Calculated properties

Calculations on orthorhombic Na<sub>2</sub>NHSO<sub>3</sub> [Pccn, No. 56] with r²SCAN yield a mean Bader charge (Na) of 0.89 e, a mean Bader charge (N) of -1.62 e, a mean Bader charge (H) of 0.36 e, a mean Bader charge (S) of 3.88 e and a mean Bader charge (O) of -1.47 e.

Calculations on SrZnZr2N4 [Cmcm] with r²SCAN yield an electrons per atom (filled shells, Zn 3d) of 9.9, a band centre from the valence band top (filled shells, Zn 3d) of -6.52 eV, an electrons per atom (filled shells, Zr 4d) of 2.1, a band centre from the valence band top (filled shells, Zr 4d) of -3.11 eV, an electrons per atom (filled shells, N 2p) of 4.4 and a band centre from the valence band top (filled shells, N 2p) of -2.46 eV.

With HSE06, we obtain for K2NaPaO4 [P2/m] a calculated band gap of 5.0 eV.

With r²SCAN+U+rVV10, we obtain for orthorhombic TlCrCl<sub>3</sub> [Pnma, No. 62] a band centre from the valence band top (filled shells, Cl 3p) of -3.95 eV.